With r2SCAN+U, we obtain for VYSbO6 (Cc, #9) a Sb 5p orbital occupancy per atom of 1.0, a centroid of the occupied Sb 5p PDOS (E_VBM = 0) of -5.69 eV, an O 2p orbital occupancy per atom of 5.0 and a centroid of the occupied O 2p PDOS (E_VBM = 0) of -3.45 eV.

Calculations on Pt3NaO4 (Pm-3n, #223) with r²SCAN yield a Pt 5d orbital occupancy per atom of 8.2, a platinum 5d band centre (filled states only, Fermi level at zero) of -3.48 eV, an O 2p orbital occupancy per atom of 5.0 and an oxygen 2p band centre (filled states only, Fermi level at zero) of -5.29 eV.

Calculations on RhAgRbF6 (P312, #149) with r²SCAN yield a Rb 4p orbital occupancy per atom of 6.0, a centroid of the occupied Rb 4p PDOS (E_VBM = 0) of -8.78 eV, an Ag 4d orbital occupancy per atom of 9.9, a centroid of the occupied Ag 4d PDOS (E_VBM = 0) of -1.04 eV, a Rh 4d orbital occupancy per atom of 6.7 and a centroid of the occupied Rh 4d PDOS (E_VBM = 0) of -3.32 eV.

Calculations on Sr2GaGe3 (Cm) with r²SCAN yield a Ga 4s orbital occupancy per atom of 1.2, a gallium 4s band centre (filled states only, Fermi level at zero) of -6.54 eV, a Ga 4p orbital occupancy per atom of 2.5, a gallium 4p band centre (filled states only, Fermi level at zero) of -2.81 eV, a Ge 4s orbital occupancy per atom of 1.4 and a germanium 4s band centre (filled states only, Fermi level at zero) of -8.68 eV.